When the (001) surface plane of Ta2Se (tantalum selenide) (C2/m, monoclinic) is calculated with RPBE, the ΔE_O (RPBE) is -0.82 eV. We ran RPBE on a (131)-oriented intermetallic TaPd5 surface (Cmmm, orthorhombic) (slab: large) and found that its ΔE_O (RPBE) is -0.97 eV, its DFT-RPBE CO adsorption energy is -1.17 eV and its E_ads(O) − E_ads(CO) (RPBE) is 0.196 eV. When the (001) surface of NdMnIrSi2 (P4/nmm) (slab: large) is calculated with RPBE, the ΔE_O (RPBE) is -1.161 eV. We ran RPBE on the (110) surface of bcc Fe (Im-3m) (slab: large) and found that its ΔE_O (RPBE) is -0.719 eV. We ran RPBE on a (001)-oriented β-Mo2N surface and found that its ΔE_O (RPBE) is -0.33 eV. When the (131) surface plane of SmGaSb2 (samarium gallium antimonide) (C222_1, orthorhombic) is calculated with RPBE, the ΔE_O (RPBE) is -0.56 eV, the DFT-RPBE CO adsorption energy is -0.49 eV and the E_ads(O) − E_ads(CO) (RPBE) is -0.07 eV. We ran RPBE on the (012) surface plane of Fe3CoB4 (iron cobalt boride) (Pm, monoclinic) and found that its ΔE_O (RPBE) is -0.46 eV. When the (10-10) surface of Fe6Ge2B (P-62m) is calculated with RPBE, the ΔE_O (RPBE) is -0.34 eV, the ΔE_C (RPBE) is 2.31 eV and the carbon adsorption energy minus oxygen adsorption energy calculated with the RPBE functional is 2.65 eV. When the (112) surface of Lu2ScNiC4 (Immm) (slab: large) is calculated with RPBE, the ΔE_O (RPBE) is -2.007 eV. When the (10-10) surface plane of Zr2Co12P7 (zirconium cobalt phosphide) (P-6, hexagonal) (slab: large) is calculated with RPBE, the ΔE_O (RPBE) is -1.464 eV. When the (0001) surface plane of ZrBeB (zirconium beryllium boride) (P-6m2, hexagonal) (slab: large) is calculated with RPBE, the ΔE_O (RPBE) is -3.304 eV. When the (0001) surface plane of Y5Ge3 (yttrium germanide) (P6_3/mcm, hexagonal) is calculated with RPBE, the ΔE_O (RPBE) is -3.21 eV. We ran RPBE on intermetallic Nb2Ni7 (C2/m, monoclinic) and found that its ΔE_O (RPBE) is -1.526 eV. When a (110)-oriented Ga27As26N surface (F-43m, cubic) is calculated with RPBE, the ΔE_O (RPBE) is 0.76 eV, the DFT-RPBE CO adsorption energy is -0.09 eV and the E_ads(O) − E_ads(CO) (RPBE) is 0.85 eV. When Pd4Se (palladium selenide) (P-42_1c, tetragonal) is calculated with RPBE, the ΔE_O (RPBE) is 1.48 eV, the ΔE_C (RPBE) is 2.31 eV and the carbon adsorption energy minus oxygen adsorption energy calculated with the RPBE functional is 0.832 eV. When the (10-14) surface of Zr2BN (R-3m) (slab: large) is calculated with RPBE, the ΔE_O (RPBE) is -1.815 eV. When the (0001) surface of PdTe2 (P-3m1) is calculated with RPBE, the ΔE_O (RPBE) is 1.909 eV, the DFT-RPBE OOH adsorption energy is 4.32 eV and the E_ads(O) − E_ads(OOH) (RPBE) is -2.41 eV. When the (0001) surface plane of InHf4N3 (indium hafnium nitride) (P6_3/mmc, hexagonal) is calculated with RPBE, the ΔE_O (RPBE) is -2.93 eV, the ΔE_C (RPBE) is 1.35 eV and the carbon adsorption energy minus oxygen adsorption energy calculated with the RPBE functional is 4.28 eV. We ran RPBE on the (10-1) surface plane of TiMoS3 (titanium molybdenum sulfide) (P2_1/m, monoclinic) and found that its ΔE_O (RPBE) is 0.08 eV, its ΔE_C (RPBE) is 4.03 eV and its carbon adsorption energy minus oxygen adsorption energy calculated with the RPBE functional is 3.946 eV. We ran RPBE on the (102) surface of TiNbIr2 (P4/mmm) (slab: large) and found that its ΔE_O (RPBE) is -1.81 eV. When a (11-20)-oriented Ga4ZnAs4S surface (R3m, rhombohedral) is calculated with RPBE (remark: relaxed again to a volume 9% larger than its try's), the ΔE_O (RPBE) is 0.91 eV. When the (11-20) surface of CdInSbTe (R3m) is calculated with RPBE (remark: relaxed again to a volume 10% larger than its try's), the ΔE_O (RPBE) is 1.23 eV, the DFT-RPBE CO adsorption energy is -0.04 eV and the E_ads(O) − E_ads(CO) (RPBE) is 1.27 eV. We ran RPBE on a (001)-oriented ordered Fe7Ga0.5Al0.5 surface (Cmmm, orthorhombic) and found that its ΔE_O (RPBE) is -0.714 eV. We ran RPBE on a (113)-oriented intermetallic MgNi2Pt9 surface (P4/mmm, tetragonal) and found that its ΔE_O (RPBE) is 0.90 eV, its DFT-RPBE OH adsorption energy is 0.20 eV and its E_ads(O) − E_ads(OH) (RPBE) is 0.70 eV.